Simulation summary

Task: estimate the GGA-PBEsol result for Fe diffusion in bulk fcc Cu (remark: the same calculation in r2SCAN missed its lab check).
Answer: activation energy including any defect formation 2.16 eV